Task: estimate the r2SCAN+rVV10 with HSE06 band edges result for Sb at the Se position (SbSe) in Ba₂P₂Se₆ (P2₁/c, no. 14) (crystallographic site 4e at (0.33, 0.52, 0.26), synthesis conditions most favoring the defect).
Answer: energy of formation for net charge +3 with the electron chemical potential at the VBM 0.02 eV, energy of formation for net charge +2 with the electron chemical potential at the VBM 0.33 eV, energy of formation for net charge +1 with the electron chemical potential at the VBM 0.72 eV, energy of formation for net charge 0 with the electron chemical potential at the VBM 1.73 eV and energy of formation for net charge -1 with the electron chemical potential at the VBM 3.13 eV

Q: What does r2SCAN+rVV10 with HSE06 band edges give for Sn at the Sb position (SnSb) in chalcostibite-type CuSbSe₂?
A: The (0/−) level relative to the valence band maximum is 0.03 eV and the (0/−) level's depth below the conduction band minimum is 1.18 eV.

Task: estimate the r2SCAN with HSE06 band edges result for a F self-interstitial (Fᵢ) in Ba(BF₄)₂ (C2/m, no. 12).
Answer: ZPL energy for electron capture by the 0 charge state 7.43 eV, Franck-Condon shift dFC for capture of an electron by a center of charge 0 2.33 eV, average vibrational quantum for electron capture by a centre of charge 0 60 meV, lower-bound Huang-Rhys factor for capture of an electron by the defect with charge 0 38.5, classical barrier for electron capture by multiphonon emission at a center of charge 0 2.80 eV and free-to-bound emission peak (radiative electron capture, initial q = 0) 5.11 eV

Q: What does r2SCAN with HSE06 band edges give for an Y self-interstitial (Yᵢ) in YOF (P2₁/c, no. 14) (remark: further charges may be stable)?
A: The (0/2−) level relative to the valence band maximum is 5.96 eV, the (0/2−) level's depth below the conduction band minimum is 0.70 eV, the (2−/3−) level relative to the valence band maximum is 6.60 eV and the (2−/3−) level's depth below the conduction band minimum is 0.06 eV.

Q: What does r2SCAN with HSE06 band edges give for a H interstitial defect (Hᵢ) in Rb₂Ag₄S₃ (C2/m, no. 12) (growth conditions most conducive to defect formation)?
A: The energy of formation for net charge +1 with the electron chemical potential at the VBM is 0.68 eV and the energy of formation for net charge -1 with the electron chemical potential at the VBM is 2.25 eV.

Q: What does r2SCAN+rVV10 give for Ag₂SbF₈ (C2/m, no. 12)?
A: The D(EF) with spin-orbit interaction is 0.11 per eV per atom.

Task: estimate the DFT-HSE06 result for a S self-interstitial (Sᵢ) in MgZnS₂ (Pmc2₁, no. 26).
Answer: (2+/+) level relative to the valence band maximum 0.33 eV, (2+/+) level's depth below the conduction band minimum 3.55 eV, (+/0) level relative to the valence band maximum 0.47 eV, (+/0) level's depth below the conduction band minimum 3.41 eV, (0/2−) level relative to the valence band maximum 3.06 eV and (0/2−) level's depth below the conduction band minimum 0.83 eV

Q: What does DD-RSH-CAM give for Al at the Sn position (AlSn) in SnGe₃O₈ (Immm, no. 71) (remark: further charges may be stable)?
A: The ZPL energy for electron capture by the 0 charge state is 2.80 eV, the Franck-Condon shift dFC for capture of an electron by a center of charge 0 is 1.58 eV, the average vibrational quantum for electron capture by a centre of charge 0 is 62 meV, the lower-bound Huang-Rhys factor for capture of an electron by the defect with charge 0 is 25.4, the classical barrier for electron capture by multiphonon emission at a center of charge 0 is 0.24 eV and the free-to-bound emission peak (radiative electron capture, initial q = 0) is 1.22 eV.